DD-r2SCANH predicts that 2-MnP4 in P-1 (on the r2SCAN structure) has a calculated band-gap energy of 1.02 eV. Measurements on MnP4 (monoclinic 8-layer (8L), C2/c) find a band gap of 0.28 eV (single crystal, thermal gap, twice the resistivity activation energy, resistivity vs temperature).